{"compound": "Ba3NTe", "space_group": "Imma", "method": "r2SCAN meta-GGA", "remark": "the magnetic order is undecided", "net magnetization [μB per atom]": 0.19}
{"compound": "Mg2MnTiN4", "space_group": "P2/m", "method": "DFT (PBEsol)", "net magnetization [μB per atom]": 0.00}
{"compound": "Na2Pd3P", "space_group": "P4332", "method": "r2SCAN meta-GGA", "net magnetization [μB per atom]": 0.00}
{"compound": "Zn4GeSiO8", "space_group": "F-43m", "method": "r2SCAN meta-GGA", "net magnetization [μB per atom]": 0.00}